First-principles data

monoclinic InZn₃AgS₅ in P2₁, monoclinic / DFT-r2SCAN / theoretical direct band gap 1.69 eV
In31VTe16S32 in Cm / r²SCAN+rVV10 / K0 20 GPa
rhombohedral Co₂FeSc in R3̄m, rhombohedral / DFT-r2SCAN / density 6.68 g/cm³ / signed distance to the hull of all other phases (positive above) 41 meV atom⁻¹ / crystal binding energy relative to isolated atoms 4.76 eV per atom / electronic density of states at the Fermi level N(EF) 0.66 per eV per atom
wolframite TaInO₄ in P2/c, monoclinic / DFT-HSE06 / theoretical bandgap 5.32 eV